At the PBEsol level, NaCoF₆ [R-3] (fixed NaIrF₆ cell) (remark: doubtful: it relaxed to a cell whose proportions differ from the given one's by over 8%; without LO-TO splitting) shows a top optical phonon of 658 cm-1.
According to HSE06, VMoN [P4/nmm] (fixed NbMoN cell) has a lowest optical phonon at the zone centre (negative if imaginary) of -64.06 cm⁻¹.
At the r2SCAN level, Mg2Hg2Se3Te [R3m] (-1% biaxial strain in the (11-20) plane) shows an energy relative to the unstrained cell of 1.298 meV/atom and a mean in-plane stress, positive in tension of -0.707 GPa.
At the PBEsol level, LaYCo [Immm] (-0.8% [100] uniaxial strain) shows a lowest optical phonon at the zone centre (negative if imaginary) of 56.84 cm⁻¹.
According to PET-OMAD-S (machine-learned potential), HfScZn2 [Fm-3m] has an energy of formation of -0.29 eV/atom.
According to HSE06, AgHg₂AlTe₄ [I-42m] (at a pressure of 1.5 GPa) (remark: without LO-TO splitting) has a top optical phonon of 313 cm-1.
According to HSE06, TiZrW2Si2 [I4mm] has a theoretical band gap of 0.00 eV.
At the DD-r2SCANH+SOC level, SrPbSn₂O₆ [R3] (-1.6% [0001] uniaxial strain) shows a theoretical band gap of 4.30 eV.
According to LDA, Mo₁₀AlSn [C2/m] has a density of states within about 0.4 eV of the Fermi level of 0.864 states/eV per atom and an energy of mixing from Mo5Al and Mo5Sn in the Cmmm structure of 4.651 meV/atom.
At the PBEsol level, Na₂RuClBr₅ [I4mm] shows a density of 3.787 g/cm³, a mean distance to the nearest neighbour of 2.560 Å, a lattice constant a of 7.147 Å, a lattice constant c of 9.992 Å and a mean distance from the Na site to its 12 nearest neighbours of 3.584 Å.
At the SevenNet-l3i5 (machine-learned potential) level, VCrPt₄ [Pmmm] (+1.5% [010] uniaxial strain) (remark: without LO-TO splitting) shows a top optical phonon of 226 cm-1.
At the Tersoff (force field) level, zinc-blende Si₀.₅Ge₀.₅ (+3.6% [001] uniaxial strain) shows a volume of 21.6 Å³/atom.
According to r2SCAN, CsRbNa2Ti2O6 [Amm2] (+2.4% uniaxial strain along [100]) has a lattice constant a of 5.722 Å, a lattice constant b of 5.942 Å, a lattice constant c of 10.96 Å, a density of 4.064 g/cm³, a mean distance to the nearest neighbour of 2.126 Å and a shortest distance from Cs to its first shell of neighbours of 2.932 Å.
At the r2SCAN+D3(BJ) level, ordered SnS₁.₅Te₀.₅ [Pm] shows a density of 4.918 g/cm³, a mean distance to the nearest neighbour of 2.629 Å, a lattice constant a of 6.514 Å, a lattice constant b of 3.772 Å, a lattice constant c of 6.683 Å and a β of the conventional cell of 108.5 °.
At the HSE06 level, TaRu₂ [Cmmm] shows an energy of formation of -0.35 eV/atom.
According to HISS, K3RbAu2Sb2 [Pm] has a theoretical smallest direct gap of 1.651 eV and a hole mass (harmonic mean over directions) of 1.183 m_e.
According to r2SCAN, SrY₂F₈ [C2/m] (-1.5% [001] uniaxial strain) has a volume of 13.1 Å³/atom.
According to GAM, Cs₂SnCl₃Br [I4mm] has a hole mass (harmonic mean over directions) of 0.269 m_e.
At the PBEsol level, ZrTa₂W₃ [P4/mmm] (fixed ZrTa₂Nb₃ cell) shows a density of states within about 0.2 eV of the Fermi level of 1.049 states/eV per atom, a Drude plasma energy (mean over directions) of 6.283 eV, a Drude plasma energy (in the basal plane) of 7.061 eV, a Drude plasma energy (along c) of 4.326 eV, a resistivity times mean free path, ρλ (mean over directions) of 6.824 10⁻¹⁶ Ω m² and a resistivity times mean free path, ρλ (in the basal plane) of 5.404 10⁻¹⁶ Ω m².
At the SevenNet-l3i5 (machine-learned potential) level, Ti4Nb7Mo [I4/mmm] shows a shear modulus (Hill average) of 15.11 GPa, a Young's modulus (Hill average) of 43.84 GPa, an elastic constant C11 of 170.1 GPa, an elastic constant C12 of 147.8 GPa, an elastic constant C13 of 130.8 GPa and an elastic constant C33 of 179.1 GPa.
According to rVV10, Ge4Te4SSe3 [Cm] has a volume of 27.7 Å³/atom.
At the AM05 level, YHfAu₂Ge₂ [P-3m1] shows a volume of 19.1 Å³/atom.
At the PBEsol+DMFT level, MnFe3Ni2Ge2 [Fmmm] shows a largest lasting moment of a d shell in the paramagnet of 2.937 μB and a largest instantaneous moment of a d shell of 3.232 μB.
According to WC, Lu₃Al [Pm-3m] has a density of states within about 0.2 eV of the Fermi level of 0.887 states/eV per atom and a mean Fermi velocity of 3.857 10⁵ m/s.
At the MACE-MPA-0 (machine-learned potential) level, Sc2SnO5 [Cmc21] shows an energy of formation of -2.85 eV/atom.
At the PET-OMAD-S (machine-learned potential) level, TeSe [C2] shows a bulk modulus of 29 GPa.
At the PBEsol level, Ga5PAsSb3 [R3m] (+0.5% uniaxial strain along [11-20]) shows an energy relative to the unstrained cell of 0.140 meV/atom and a uniaxial stress, positive in tension of 0.370 GPa.
At the PBEsol level, SrPb₃Se₄ [Cmmm] shows a lowest optical phonon at the zone centre (negative if imaginary) of 36.59 cm⁻¹.
At the r2SCAN+D4+SOC level, ordered CuAl₀.₅Ga₀.₅Cl₄ [C2] (remark: doubtful: it relaxed to a cell whose proportions differ from the given one's by over 8%) shows a hole mass (harmonic mean over directions) of 5.633 m_e and an energy of mixing from CuGaCl4 and CuAlCl4 in the I-4 structure of 0.044 meV/atom.
At the PET-OMAD-S (machine-learned potential) level, Y₂InSn [Amm2] shows a volume of 26.8 Å³/atom.
At the PBEsol level, ordered NaMgAs₀.₅Sb₀.₅ [P4mm] shows a volume of 24.9 Å³/atom.
At the optPBE-vdW level, Rh₂CuSn [I4/mmm] shows a density of states within about 0.4 eV of the Fermi level of 0.512 states/eV per atom.